DFT results

Q: What does DFT-HSE06 give for sodium rhodium selenide (NaRhSe2) (R-3m, #166) (in the unit cell of NaRhS2)?
A: The calculated band gap is 1.6 eV.

Task: estimate the OFR2 result for Zr2VC2N (P-3m1).
Answer: formation energy -1.2 eV/atom

Q: What does PET-OMat-S (machine-learned potential) give for the Mg-Zn-Ga compound MgZnGa6 (P4/mmm, #123)?
A: The formation energy is 0.0 eV/atom.

Task: estimate the DFT-HSE06 result for CdZn3STe3 (R3m, #160).
Answer: calculated smallest direct gap 1.742 eV and hole mass (harmonic mean over directions) 0.271 m_e

Task: estimate the DFT (LDA) result for the Mn-Fe-Al compound MnFe2Al3 (Cmmm, #65).
Answer: density of states within about 0.4 eV of the Fermi level 0.847 states/eV per atom and largest spin moment on one atom 2.305 μB

Q: What does DFT-r2SCAN give for InGa5PAs5 (Pmm2, #25)?
A: The volume is 23 Å³/atom.

Task: estimate the DFT-PBEsol result for CdHg2ZnTe4 (R3m).
Answer: formation energy -0.3 eV/atom

Task: estimate the AM05 result for magnesium mercury telluride (MgHgTe2) (Pmn2_1, #31).
Answer: lowest optical phonon at the zone centre (negative if imaginary) 23.92 cm⁻¹